Computed values

crystal & symmetry & case & method & remark & result \\
\hline
orthorhombic barium titanium oxide & No. 20 & [001] axis strained uniaxially by +1% & rigid-ion Morse (force field) & doubtful & energy relative to the unstrained cell 1.155 meV/atom; uniaxial stress, positive in tension 2.774 GPa \\
Cu2O & Pn-3m & -0.75% uniaxial strain along [001] & PBE+D3(BJ) & - & energy relative to the unstrained cell 0.046 meV/atom; uniaxial stress, positive in tension -0.142 GPa \\
orthorhombic Hf4CN3 & No. 65 & under biaxial strain of +1% in the (100) plane & PET-OMAD-S (machine-learned potential) & - & energy relative to the unstrained cell 3.637 meV/atom; mean in-plane stress, positive in tension 4.931 GPa \\
Hf2SnGeO8 & Cmmm & +1% biaxial strain in the (001) plane & MACE-MPA-0 (machine-learned potential) & - & energy relative to the unstrained cell 2.247 meV/atom; mean in-plane stress, positive in tension 2.981 GPa \\
W2Se3S & - & 2D sheet, -1% in-plane biaxial strain & Stillinger-Weber (force field) & - & energy relative to the unstrained cell 2.980 meV/atom; mean in-plane stress, positive in tension -1.598 N/m \\
monoclinic RuCoNi2Si8 & No. 10 & +2.4% biaxial strain in (001), no Poisson relaxation & PBE & doubtful & energy relative to the unstrained cell 15.83 meV/atom \\
tetragonal disodium disilicate & No. 123 & under biaxial strain of +0.5% in the (100) plane & PBEsol & - & energy relative to the unstrained cell -0.349 meV/atom; mean in-plane stress, positive in tension -1.500 GPa \\
Mg2SiO4 & P-3m1 & -1.5% biaxial strain in the (10-10) plane & PET-OMat-S+D3(BJ) (machine-learned potential) & - & energy relative to the unstrained cell 4.032 meV/atom; mean in-plane stress, positive in tension -4.179 GPa \\
tetragonal TaNiAl2 & No. 119 & [110] axis strained uniaxially by +3% & PET-MAD-S 1.6 (machine-learned potential) & - & energy relative to the unstrained cell 11.64 meV/atom; uniaxial stress, positive in tension 8.004 GPa \\
orthorhombic ZrTi3O8 & No. 21 & under biaxial strain of -1.2% in the (100) plane & rigid-ion Morse (force field) & - & energy relative to the unstrained cell 3.072 meV/atom; mean in-plane stress, positive in tension -3.385 GPa \\
monoclinic Cd3Zn5S5Se3 & No. 8 & [010] axis strained uniaxially by -0.8% & Stillinger-Weber (force field) & - & energy relative to the unstrained cell 0.417 meV/atom; uniaxial stress, positive in tension -0.726 GPa \\
tetragonal SnSiGe2 & No. 115 & -3% [100] uniaxial strain, lateral dimensions fixed & rSCAN & - & energy relative to the unstrained cell 10.19 meV/atom; uniaxial stress, positive in tension -4.511 GPa \\